* Ta(NH3)* → Ta(NH2)* + H* on the N-terminated ε-TaN(10-11) surface: harmonic transition-state theory on optB88-vdW//rev-vdW-DF2 (remark: the same calculation in rev-vdW-DF2 missed its lab check on barriers; the barrier may be too low, as DFT didn't follow the whole path) log10 of the forward rate constant in s⁻¹ at 200 °C 10.2, log10 of the forward rate constant in s⁻¹ at 300 °C 10.6, log10 of the forward rate constant in s⁻¹ at 400 °C 10.8, log10 kb (s⁻¹ per site, unit coverages) at 300 °C -1.8
* alpha-quartz SiO2 (P3221), Ga on Si's site next to interstitial H, charge -1, spin 1/2, about C1 symmetry, nucleus: O with 1 Si at 1.57 Å and 1 Ga at 1.82 Å, 1.82 Å from the atom with the most spin: r2SCAN on HSE06 geometries (remark: this charge is never the stable one; in a test radical the isotropic part was over 25% off the all-electron value) a_iso(¹⁷O) -95.4 MHz, ¹⁷O anisotropic HFCC A_aniso (A∥ = A_iso + 2A_aniso) -10.7 MHz
* V_Ni on the Ni–Si-terminated L1_2 Ni3Si(110) surface, ideal cut, lowest-energy termination: RPBE (remark: the same calculation in r2SCAN missed its lab check on pure metals' adatoms; uses lower magnetic states in which it wasn't relaxed) energy barrier to migration parallel to [001] 0.88 eV, Ea of diffusion ∥ [001], formation energy included, stoichiometric crystal at 300 °C 1.27 eV
* Zr3Al (Pm-3m), vacancy on the Al sublattice: r2SCAN (remark: this method missed its lab check on diffusion in compounds) Em 2.25 eV, sum of defect formation energy and migration barrier, stoichiometric crystal at 300 °C 4.64 eV
* Mo(NH2)(PF3)2 adsorbed on Mo/N-terminated β-Mo2N(001): RPBE//rev-vdW-DF2 (remark: the same calculation in rev-vdW-DF2 missed its lab check; some starts fell apart, so it may be short-lived) reaction energy of formation from solid molybdenum and the gases HF, PH3, NH3 and H2 -2.80 eV
* Fe_4 cluster on 1L-MoS2, lowest form found, unreacted with the surface: PBEsol (remark: the same calculation in r2SCAN+rVV10 missed its lab check; rests on an intact structure that is metastable against reacting with the surface) E_detach (one atom to an isolated adatom) 1.64 eV, E_frag (2 + 2 atoms, fragments adsorbed) 1.72 eV
* Al (fcc) sigma-3 (112)[1-10] symmetric tilt grain boundary containing H, one solute atom per 0.78 nm²: RPBE (remark: only its sign in r2SCAN was checked against measurements) Rice-Wang strengthening energy per solute atom (positive = strengthening, negative = embrittling), solute in its most stable site on either fracture surface -0.48 eV
* the gas-phase reaction WF6 + HOSiH2OSiH2OH → W(OSiH2OSiH2OH)F5 + HF, second reactant: a molecular model of a pair of neighbouring silanols; surface modeled: silica: r2SCAN-D4//ωB97X-D3(BJ) (remark: not checked against measurements) enthalpy of reaction at 298 K -14.8 kJ/mol
* CH3C on the (111) surface of iridium: rev-vdW-DF2 total net Bader charge summed over the adsorbate atoms -0.21 e, change in work function due to adsorption of one adsorbate per 1.03 nm² -0.47 eV, harmonic ν_max of the adsorbate 2992 cm-1
* InGaZnO4 (amorphous, quench rate = 3 K/ps), Zn atom (bonded to 4 O; 2.46 Å from the defect) at interstitial H (charge -1; as a hydroxyl; nearest metals Zn at 2.3 Å, Zn at 2.5 Å, In at 2.6 Å, In at 2.6 Å and Ga at 3.0 Å): r2SCAN (remark: not checked against measurements; a learned potential made the glass; it may ionize in a larger cell; metals trap two of the electrons, and in HSE06 such forms are almost never as stable as charge +1; without the cell's charged background, about 0.2 eV higher per unit of positive charge; with the core hole its sign may differ) initial-state zinc 1s core-electron binding energy minus its mean value in the film without defects -0.20 eV, defect-induced initial-state shift in the Zn 1s binding energy of the same atom -0.12 eV
* otherwise H-passivated 4H-SiC(0001) surface with bilayer-high steps, reaction F* + H* → HF(g) (recombinative desorption) at an atom of a step's edge and a top atom bonded to it (C-F and Si-H), 2.62 nm² cell: transition-state theory on ωB97M-V//r2SCAN+rVV10 (remark: r2SCAN+rVV10 missed its lab check on barriers) log10 k (k in s⁻¹) at 1100 °C 1.1, log10 k (k in s⁻¹) at 1350 °C 3.1, log10 k (k in s⁻¹) at 1600 °C 4.6
* clean ruthenium (0001) surface, reaction [C4H4S]* + Ru(tmm)(CO)3 → [C4H4S]Ru(tmm)(CO)2* + CO (Ru(tmm)(CO)3 = tricarbonyl(trimethylenemethane)ruthenium) at a full inhibitor layer of thiophene (bound by thiophene → C4H4S*; 2.5 per nm²), less one molecule per cell,, 1.57 nm² cell: r2SCAN+rVV10 (remark: not checked against measurements; other bonds change too) energy change of reaction from isolated reactants to adsorbed products -2.93 eV, E(separated products) − E(separated reactants) -1.58 eV
* β-Ga2O3, vacancy on the Ga sublattice, on the Ga site with 4 O neighbours at a mean 1.84 Å, net spin 3 μB at charge +2 and 2 μB at charge +1: DD-r2SCAN (remark: the same atoms are lower as another defect; the spin is unsure; such values missed their lab check) vertical PL energy, conduction band electron captured by the defect at q = +2 2.85 eV
* Mo(CH3C(CH2)(CH3)N)((CH3)3CN) dissociation to Mo((CH3)3CN) + CH3C(CH2)(CH3)N (all species adsorbed on Mo(111)): r2SCAN+rVV10//rev-vdW-DF2 (remark: this method puts whole depositions too far uphill) reaction energy for separately adsorbed reactants and products 0.59 eV
* amorphous indium zinc oxide with an atomic In:Zn ratio of 1:1, In atom (bonded to 6 O; 3.23 Å from the defect) at interstitial H (charge -1; as H on metal; nearest metals In at 1.8 Å, Zn at 2.3 Å, Zn at 2.7 Å, Zn at 2.9 Å and Zn at 3.0 Å): r2SCAN (remark: such values missed their lab check, which had only other elements; a learned potential made the glass; usually not the lowest form at this charge; includes a lasting rearrangement of the glass) nuclear quadrupole interaction constant C_Q(¹¹⁵In) 233 MHz, asymmetry parameter of the nuclear quadrupole interaction 0.56
* amorphous Si2N2O with 1.7 NH2, 3.4 OH and 3.4 NH per nm², surface Si atom (bonded to 3 O and N; 1.8 Å below the surface's top heavy atom): r2SCAN+rVV10 (remark: one small patch, and a learned potential made the glass; the surface is metastable, as it has a lower form) shortest Si–O bond length 1.62 Å, longest Si–O bond length 1.64 Å, length of the Si–N bond 1.72 Å